Simulation summary

rev-vdW-DF2 gives interstitial N in the subsurface of Al-terminated Al3Ta(110) (4.3 N/nm² adlayer (3 per cell), weakest-bound atom placed in its most stable position at most 2.15 Å beneath the surface, all others adsorbed) (remark: this method missed its lab check on pure metals) an energy relative to the N adatom of 0.14 eV.